Simulation summary

optB88-vdW//rev-vdW-DF2 run on the reaction RhCl(PF3)* → Rh(PF3)* + Cl* on Rh(100) (remark: this method puts whole depositions too far uphill; a ligand is bound by another atom than usual) finished: ΔE_rxn (species adsorbed separately) = -0.16 eV
r²SCAN+rVV10 run on a-La2Hf2O7, reaction La-O + HF → La-F + H-O of one molecule with one La-O bond, at one 2.58 Å bond picked as typical, with the attacked La bonded to 9 O, and the leaving O to 2 Hf and 2 La at angles of 92°, 98° and 140° to the bond (remark: this method missed its lab check on reaction energies; a learned potential made the glass; other bonds change too; the search is unsure in glasses with a metal; the molecule falls apart with no barrier; the attacked bond doesn't fully break) finished: overall reaction energy from the free gas molecule and guest-free glass to the product (negative if downhill) = -0.84 eV
rev-vdW-DF2 run on the reaction NH* + O* → OH* + N* on Ir(100) (remark: not checked against measurements) finished: ΔE_rxn (species adsorbed separately) = 0.25 eV
rev-vdW-DF2 run on N(CH3)2* + SiBr3* formation from SiBr3N(CH3)2* on the (210) plane of HfSi with a terminating Si layer (unit cell edges b < c < a) (remark: not checked against measurements) finished: ΔE_rxn (species adsorbed separately) = -1.46 eV
rev-vdW-DF2//r²SCAN+rVV10 run on hydrogen-terminated germanium (110) with one Ge-H bond per top-layer atom, etch step (*Ge)(*GeH)2GeH + Br2(g) → (*GeH)2GeHBr + *GeBr (Br2 breaking the Ge-Ge back bond), 1.36 nm² cell (remark: not checked against measurements) finished: ΔE_rxn from isolated reactants to product = -1.57 eV
HSE06-D3(BJ)//r²SCAN+rVV10 run on (101) face of α-cristobalite (SiO2) bearing 4.9 single silanols (≡Si–OH) per square nanometre, reaction O-SiH2(NEt2)* + H2O2 → O-SiH2(OOH)* + HNEt2 (co-reactant's ligand exchange; following O-H* + SiH2(NEt2)2 → O-SiH2(NEt2)* + HNEt2; the grafted Si is bonded to one O of the surface), 1.63 nm² cell (remark: not checked against measurements; other bonds change too) finished: final-state energy with the by-product desorbed, referenced to the isolated reactants = -0.22 eV, energy of reaction with all products still adsorbed, relative to the isolated reactants = -1.03 eV, desorption energy of the gas-phase product = 0.80 eV
r²SCAN+rVV10 run on Cl-covered Ru(10-10) (6.5 Cl atoms per nm² on the terrace), etch step *RuCl3 + *Cl → RuCl4(g) (the Ru is an adatom, and takes Cl from the terrace), 0.92 nm² cell (remark: not checked against measurements; r2SCAN+rVV10's magnetism here may be an artefact) finished: reaction energy with the adsorbed products as the final state = 0.11 eV
ωB97M-V//r²SCAN+rVV10 run on β-Si3N4(0001) surface with 6.0 NH2 and 6.0 NH groups per nm², etch step (*N)2Si(OH)2 + H3PO4(g) → (*N)Si(OH)2(OPO(OH)2)···*NH (H3PO4 adding across the Si-N back bond; once the site has reacted with 1 H2O; the site also has a dative bond to *NH2), 1.50 nm² cell (remark: not checked against measurements; other bonds change too) finished: energy of reaction at the most stable site found, referenced to the separated reactants = -2.09 eV
rev-vdW-DF2 run on elementary step HCOOH* + I* ⟶ HCOO* + HI* on I-precovered Mo(321) at 5.4 I per nm², 1.11 nm² cell (remark: not checked against measurements; the layer rearranges into a higher form than its reference, and a lower one may exist) finished: ΔE_rxn (species adsorbed separately) = 0.44 eV
PBE0-D3(BJ) on r²SCAN+rVV10 geometries run on a-Hf2Si2O5N2, reaction Hf-O + H2 → Hf-H + H-O of one molecule with one Hf-O bond, lowest found in a search over such bonds (remark: the same calculation in r2SCAN+rVV10 missed its lab check on reaction energies; a learned potential made the glass; the search is unsure in glasses with a metal) finished: overall reaction energy from the free gas molecule and guest-free glass to the product (negative if downhill) = -0.37 eV
optB88-vdW//rev-vdW-DF2 run on dissociation of adsorbed SiHCl3 into adsorbed SiCl3 and H on the Si/Ti-terminated Ti5Si3(0001) surface (remark: not checked against measurements; the program warned about an electronic state) finished: ΔE_rxn (species adsorbed separately) = -1.39 eV
r²SCAN on r²SCAN+rVV10 geometries run on a-GeSe2, reaction Ge-Se + H2S → Ge-SH + H-Se of one molecule with one Ge-Se bond, at one 2.39 Å bond picked as typical, with the attacked Ge bonded to 4 Se, and the leaving Se to 2 Ge at an angle of 80° to the bond (remark: the same calculation in r2SCAN+rVV10 missed its lab check on reaction energies; a learned potential made the glass) finished: overall reaction energy from the free gas molecule and guest-free glass to the product (negative if downhill) = 0.73 eV
rev-vdW-DF2 run on the reaction Al(C2H5)2Br* → Al(C2H5)Br* + C2H5* on Al-terminated D023-ZrAl3(110) (remark: this method puts whole depositions too far uphill) finished: ΔE_rxn (species adsorbed separately) = -0.07 eV
optB88-vdW//rev-vdW-DF2 run on the reaction CH3NH* → CH2NH* + H* on Al/Cu-terminated η2-CuAl(001) (axes b < c < a) (remark: not checked against measurements) finished: ΔE_rxn (species adsorbed separately) = 0.23 eV
optB88-vdW//rev-vdW-DF2 run on the reaction CH2CHCH* → C2H2* + CH2* on Al-terminated Ni2Al3(10-11) (remark: not checked against measurements) finished: ΔE_rxn (species adsorbed separately) = -0.44 eV
optB88-vdW//rev-vdW-DF2 run on reaction AlH2(EtCp)* → AlH(EtCp)* + H* on Al-terminated NiAl(100) (remark: this method puts whole depositions too far uphill; an adsorbate's ring lies on the surface, and has nearly left its metal) finished: ΔE_rxn (species adsorbed separately) = -0.11 eV